Simulation summary

Cu4KSb2 [R-3m] by r2SCAN+rVV10 => mass per unit volume 6.29 g/cm³, E_hull (compound itself excluded from the hull) 11 meV/atom, cohesive energy Ec 3.45 eV per atom, total DOS at the Fermi energy 0.24 per eV per atom
Hf2WTe2 [I4/mmm] by r2SCAN+rVV10 => mass per unit volume 11.42 g/cm³, E_hull (compound itself excluded from the hull) 145 meV/atom, cohesive energy Ec 5.88 eV per atom, total DOS at the Fermi energy 0.45 per eV per atom
TaNbPo6 [Amm2] by r2SCAN+rVV10 => mass per unit volume 10.77 g/cm³, E_hull (compound itself excluded from the hull) 13 meV/atom, cohesive energy Ec 3.86 eV per atom, total DOS at the Fermi energy 0.48 per eV per atom
Mo5Zn2Te12 [Fmm2] by r2SCAN+rVV10 => mass per unit volume 6.93 g/cm³, E_hull (compound itself excluded from the hull) 41 meV/atom, cohesive energy Ec 3.65 eV per atom
OsRe2C [P6_3/mmc] by DFT-PBEsol => mass per unit volume 19.68 g/cm³, E_hull (compound itself excluded from the hull) 228 meV/atom, total DOS at the Fermi energy 0.75 per eV per atom
TmOI [P4/nmm] by r2SCAN+D4 => mass per unit volume 7.50 g/cm³, E_hull (compound itself excluded from the hull) -110 meV/atom
CoSbSe [P2_13] by DFT (r2SCAN) => mass per unit volume 7.96 g/cm³, E_hull (compound itself excluded from the hull) 26 meV/atom, cohesive energy Ec 3.54 eV per atom; vs lab value: CoSbSe (marcasite type, Pnnm): density 7.68 g/cm³ (298 K, X-ray density)
Bi8Te [Pnma] by r2SCAN+rVV10 => mass per unit volume 9.47 g/cm³, E_hull (compound itself excluded from the hull) 26 meV/atom, cohesive energy Ec 2.57 eV per atom, total DOS at the Fermi energy 0.14 per eV per atom
AuPtAgO4 [P2/m] by DFT (r2SCAN) => mass per unit volume 8.31 g/cm³, E_hull (compound itself excluded from the hull) 41 meV/atom, cohesive energy Ec 3.69 eV per atom
Ag3Mn [Imma] by DFT (r2SCAN) => mass per unit volume 9.32 g/cm³, E_hull (compound itself excluded from the hull) 40 meV/atom, cohesive energy Ec 2.93 eV per atom, total DOS at the Fermi energy 0.32 per eV per atom
Bi14O26Te7 [Fmm2] by r2SCAN+rVV10 => mass per unit volume 8.56 g/cm³, E_hull (compound itself excluded from the hull) 8 meV/atom, cohesive energy Ec 3.93 eV per atom
α-Mg3Bi2 [P-3m1] by r2SCAN+rVV10 => mass per unit volume 5.91 g/cm³, E_hull (compound itself excluded from the hull) -75 meV/atom, cohesive energy Ec 2.42 eV per atom; vs lab value: density 5.95 g/cm³
HgZn3Te4 [I-42m] by r2SCAN+rVV10 => mass per unit volume 6.36 g/cm³, E_hull (compound itself excluded from the hull) 5 meV/atom, cohesive energy Ec 2.41 eV per atom
K2CsAs [Fm-3m] by r2SCAN+rVV10 => mass per unit volume 3.47 g/cm³, E_hull (compound itself excluded from the hull) -8 meV/atom, cohesive energy Ec 1.90 eV per atom
RbSbO2 [C2/c] by r2SCAN+rVV10 => mass per unit volume 4.92 g/cm³, cohesive energy Ec 4.01 eV per atom
RhZrSi [P-62m] by DFT-PBEsol => mass per unit volume 7.86 g/cm³, E_hull (compound itself excluded from the hull) 39 meV/atom, total DOS at the Fermi energy 0.75 per eV per atom
As2S3 [R3c] by r2SCAN+rVV10 => mass per unit volume 3.17 g/cm³, E_hull (compound itself excluded from the hull) 23 meV/atom, cohesive energy Ec 3.22 eV per atom; vs lab value: As2S3 (phase not stated): density 3.4 g/cm³ (298 K), cohesive energy 3.32 eV per atom (heats of formation)
PbBaS3 [Pnma] by DFT (r2SCAN) => mass per unit volume 5.62 g/cm³, E_hull (compound itself excluded from the hull) 160 meV/atom, cohesive energy Ec 3.85 eV per atom
ZnMgLi2As2 [P-4m2] by DFT (r2SCAN) => mass per unit volume 3.83 g/cm³, E_hull (compound itself excluded from the hull) 16 meV/atom, cohesive energy Ec 2.75 eV per atom
CsLiBe2I4Cl2 [P1] by r2SCAN+rVV10 => mass per unit volume 3.81 g/cm³, cohesive energy Ec 3.18 eV per atom
Au2Ca [Imma] by DFT-PBEsol => mass per unit volume 11.05 g/cm³, total DOS at the Fermi energy 0.31 per eV per atom
CuV3O8 [P-1] by DFT (r2SCAN) => mass per unit volume 3.79 g/cm³, E_hull (compound itself excluded from the hull) 27 meV/atom, cohesive energy Ec 5.61 eV per atom
Ta4Cu2O11 [C2] by r2SCAN+U => mass per unit volume 8.15 g/cm³, E_hull (compound itself excluded from the hull) 25 meV/atom
WTaTlO6 [Ima2] by DFT (r2SCAN) => mass per unit volume 7.82 g/cm³, E_hull (compound itself excluded from the hull) -27 meV/atom, cohesive energy Ec 6.35 eV per atom
Cu3SrO4 [Pm-3n] by DFT (r2SCAN) => mass per unit volume 6.24 g/cm³, E_hull (compound itself excluded from the hull) 69 meV/atom, cohesive energy Ec 4.39 eV per atom
NaSc3S4 [Cmmm] by r2SCAN+rVV10 => mass per unit volume 3.26 g/cm³, cohesive energy Ec 5.35 eV per atom, total DOS at the Fermi energy 0.38 per eV per atom
Mg3Sb2 [I-42d] by DFT (r2SCAN) => mass per unit volume 3.56 g/cm³, E_hull (compound itself excluded from the hull) 6 meV/atom; vs lab value: Mg3Sb2 (α, P-3m1): density 4.088 g/cm³
SrLaO4 [Cm] by DFT (r2SCAN) => mass per unit volume 4.84 g/cm³, E_hull (compound itself excluded from the hull) 93 meV/atom
Nd3SrTe4 [R-3m] by DFT (r2SCAN) => mass per unit volume 6.43 g/cm³, E_hull (compound itself excluded from the hull) 11 meV/atom, total DOS at the Fermi energy 0.51 per eV per atom
YScTe2 [P-3m1] by DFT (r2SCAN) => mass per unit volume 5.83 g/cm³, E_hull (compound itself excluded from the hull) 13 meV/atom, cohesive energy Ec 4.61 eV per atom, total DOS at the Fermi energy 0.64 per eV per atom
Sr5Ru2O9 [I4/mmm] by DFT (r2SCAN) => mass per unit volume 5.70 g/cm³, E_hull (compound itself excluded from the hull) 13 meV/atom, cohesive energy Ec 5.37 eV per atom, total DOS at the Fermi energy 0.17 per eV per atom
SiSe [Cmc2_1] by r2SCAN+D4 => mass per unit volume 3.61 g/cm³, E_hull (compound itself excluded from the hull) 48 meV/atom